{"formula": "tetragonal silver copper iodide (AgCu2I4)", "sg": "I-4", "case": "neutral Ag antisite on the Cu site (Ag(Cu)) (site 1 of 2), 35-atom cell, from the pure elements", "xc": "MACE-MPA-0 (machine-learned potential)", "defect formation enthalpy ΔHf [eV]": 0.00}
{"formula": "orthorhombic Ag-Al compound Ag4Al3", "sg": "Immm", "case": "neutral Ag vacancy (V(Ag)) (next to 7 Ag and 5 Al), 35-atom cell, Ag-rich", "xc": "r2SCAN", "defect formation enthalpy ΔHf [eV]": 0.71}
{"formula": "ZrRhZnIn", "sg": "F-43m", "case": "neutral Rh vacancy, 32-atom cell, from the pure elements", "xc": "PBEsol", "defect formation enthalpy ΔHf [eV]": 2.02}
{"formula": "cubic Zr4BN3", "sg": "Pm-3m", "case": "neutral N vacancy (V(N)), 32-atom cell, from the pure elements", "xc": "HSE06", "remark": "doubtful: it includes the strain energy of another functional's geometry", "defect formation enthalpy ΔHf [eV]": 3.44}
{"formula": "In5GaAs5Sb", "sg": "Cm", "case": "neutral Li interstitial, 36-atom cell, from the pure elements", "xc": "PBEsol", "remark": "doubtful", "defect formation enthalpy ΔHf [eV]": -0.43}
{"formula": "trigonal Co-Cu-Al compound CoCuAl4", "sg": "P3m1", "case": "neutral Al vacancy (V(Al)) (next to 12 Al), 24-atom cell, from the pure elements", "xc": "r2SCAN", "defect formation enthalpy ΔHf [eV]": 0.76}
{"formula": "orthorhombic copper gallium aluminum oxide (Cu2GaAlO4)", "sg": "Pmma", "case": "neutral Ga antisite on the Cu site (Ga(Cu)) (site 2 of 2), 32-atom cell, from the pure elements", "xc": "PBEsol", "defect formation enthalpy ΔHf [eV]": 0.22}
{"formula": "La2SeSTe4", "case": "neutral La vacancy (V(La)) (next to 4 S, 1 Se and 4 Te) in a sheet, 32-atom cell, from the pure elements", "xc": "HSE06", "remark": "doubtful: it includes the strain energy of another functional's geometry", "defect formation enthalpy ΔHf [eV]": 7.57}
{"formula": "tetragonal hafnium zirconium indium carbide (Hf2ZrInC)", "sg": "P4/mmm", "case": "neutral Hf vacancy (V(Hf)), 30-atom cell, from the pure elements", "xc": "HSE06", "remark": "doubtful: it includes the strain energy of another functional's geometry", "defect formation enthalpy ΔHf [eV]": 1.84}
{"formula": "tetragonal Ba-Sr-Mg compound Ba3SrMg4", "sg": "P4/mmm", "case": "neutral Ba antisite on the Mg site (Ba(Mg)) (14-fold site), 32-atom cell, from the pure elements", "xc": "HSE06", "remark": "doubtful: it includes the strain energy of another functional's geometry", "defect formation enthalpy ΔHf [eV]": 0.72}
{"formula": "Ba2Au3AgGa4", "sg": "P-4m2", "case": "neutral Ba vacancy, 30-atom cell, from the pure elements", "xc": "PBEsol", "defect formation enthalpy ΔHf [eV]": 3.32}
{"formula": "monoclinic Si11C3", "sg": "Cm", "case": "neutral Si vacancy (V(Si)) (site 6 of 11), 42-atom cell, C-rich", "xc": "SevenNet-l3i5 (machine-learned potential)", "remark": "doubtful: a label or description may not fit the structure that was computed", "defect formation enthalpy ΔHf [eV]": 0.59}
{"formula": "rhombohedral titanium vanadium oxide (TiVO3)", "sg": "R3c", "case": "neutral O vacancy (Vac(O)), 40-atom cell, from the pure elements", "xc": "GAM", "remark": "doubtful: it includes the strain energy of another functional's geometry", "defect formation enthalpy ΔHf [eV]": 4.95}
{"formula": "Ba5Au2O8", "sg": "I4/mmm", "case": "neutral O vacancy, 30-atom cell, from the pure elements", "xc": "PBEsol", "defect formation enthalpy ΔHf [eV]": 2.48}
{"formula": "rhombohedral vanadium hafnium tantalum carbide (V2HfTa2C5)", "sg": "R3m", "case": "neutral C vacancy (Vac(C)) (next to 6 Ta), 40-atom cell, from the pure elements", "xc": "PBEsol", "defect formation enthalpy ΔHf [eV]": 0.67}
{"formula": "hexagonal Pd-Zn compound PdZn5", "sg": "P-62m", "case": "neutral Zn vacancy (V(Zn)) (next to 3 Pd and 9 Zn), 36-atom cell, Pd-rich", "xc": "r²SCAN+SOC", "defect formation enthalpy ΔHf [eV]": 0.65}